| crystal | system | functional | shortest rhodium-rhodium bond from adsorbate to surface [angstrom] | shortest interfacial C–Rh bond, adsorbate C to surface Rh [angstrom] | r$_{max}$(Rh–C), adsorbate-internal bonds [angstrom] | r$_{max}$(C–C), adsorbate-internal bonds [angstrom] |
|---|---|---|---|---|---|---|
| Rh(cod)Cp adsorbed on Rh(211) precovered with 7.3 CO per nm² | 1.78 nm² cell, cod: 1,5-cyclooctadiene | rev-vdW-DF2 | 2.66 | 2.21 | 2.23 | 1.55 |